DFT results

TiRuO4 (Cmmm) by DFT (r2SCAN) → transmittance of daylight through a film 10 nm thick 69 %, plasmonic quality −ε1/ε2 at 633 nm 0.00, reflectance at 633 nm 32 %, contrast of the reflectance between polarisations at 633 nm 26 points, mean ε2 of the transitions between bands from 800 to 2500 nm 4.3, mean absorption of a small sphere in water from 700 to 1350 nm 3.5 μm² per μm³
YScZn (Pnma) by r2SCAN+rVV10 → transmittance of daylight through a film 10 nm thick 28 %, plasmonic quality −ε1/ε2 at 633 nm 0.06, reflectance at 633 nm 53 %, contrast of the reflectance between polarisations at 633 nm 10 points
half-Heusler yttrium platinum bismuthide by r2SCAN+rVV10 → transmittance of daylight through a film 10 nm thick 20 %, plasmonic quality −ε1/ε2 at 633 nm 0.00, reflectance at 633 nm 49 %, contrast of the reflectance between polarisations at 633 nm 0 points, mean ε2 of the transitions between bands from 800 to 2500 nm 10.9, mean absorption of a small sphere in water from 700 to 1350 nm 2.42 μm² per μm³
Sc$_{4}$CP$_{2}$ (R$\bar{3}$m) by DFT (r2SCAN) → transmittance of daylight through a film 10 nm thick 37 %, plasmonic quality −ε1/ε2 at 633 nm 0.00, reflectance at 633 nm 42 %, contrast of the reflectance between polarisations at 633 nm 5 points, mean ε2 of the transitions between bands from 800 to 2500 nm 21.2, mean absorption of a small sphere in water from 700 to 1350 nm 5.3 μm² per μm³
Co$_{2}$Nd$_{5}$O$_{12}$ (C2/m) by DFT (r2SCAN) → transmittance of daylight through a film 10 nm thick 74 %, plasmonic quality −ε1/ε2 at 633 nm 0.00, reflectance at 633 nm 19 %, contrast of the reflectance between polarisations at 633 nm 6 points, mean ε2 of the transitions between bands from 800 to 2500 nm 2.3, mean absorption of a small sphere in water from 700 to 1350 nm 3.8 μm² per μm³